Simulation summary

compound; method; nearest surface Si distance from adsorbate Mo [Å]; minimum Mo(ads)-Mo(surf) bond distance [Å]; length of the Mo–Cl bond in the adsorbed state [Å]
MoCl* on tetragonal MoSi₂(110) (Mo/Si termination); rev-vdW-DF2; 2.36; 2.41; 2.30